orthorhombic FNb5O12 in Pmma, #51 by DFT-r2SCAN (remark: has imaginary modes; without LO-TO splitting) -> top optical phonon 948 cm⁻¹
monoclinic GeHK in P2_1/m, #11, absolute temperature 300 K by r2SCAN+rVV10 -> median speed (heat carriers along the worst direction) 1.3 km/s, median lifetime (heat carriers along the worst direction) 9.1 ps